crystal	case	functional	remark	result
Ga vacancy near the interface of an Al2O3 layer on an In0.5Ga0.5As(110) substrate	IF 1, upper (110) In0.5Ga0.5As face against Al2O3, depth 5.0 Å in In0.5Ga0.5As, NN: 4 As	HSE06	one site in one model; includes a wider rearrangement of the stack; the defect moves or rebonds away from this site; not converged with the cell's size; this method missed its lab check	(+1/-3) charge transition level above the VBM of In0.5Ga0.5As 0.46 eV; thermodynamic transition level (+1/-3), energy below the conduction band edge of In0.5Ga0.5As 0.06 eV; Et − Ev (+1/-3), a-Al2O3 4.52 eV; trap depth below the conduction band of amorphous Al2O3, +1/-3 transition 0.92 eV
Ga substituting for As near the pseudomorphic In0.5Ga0.5As/InP(001) interface	1.0 Å from interface 1 on the In0.5Ga0.5As side, at a site with 1 Ga and 3 In nearest neighbours	HSE06	one site in one model; not converged with the cell's size; this method missed its lab check	(0/-1) charge transition level above the VBM of In0.5Ga0.5As 0.47 eV; thermodynamic transition level (0/-1), energy below the conduction band edge of In0.5Ga0.5As 0.04 eV; (0/-1) charge transition level above the VBM of InP 0.94 eV; thermodynamic transition level (0/-1), energy below the conduction band edge of InP 0.38 eV